low-density a-InGaZnO$_{4}$ (ρ = 4.75 g/cm³), In atom (bonded to 6 O at 2.07 to 2.57 Å), quenched, defect-free, sample ID 7 | r2SCAN with semicore states (remark: such values missed their lab check, which had only other elements; a learned potential made the glass) | C_Q(¹¹⁵In): 248 MHz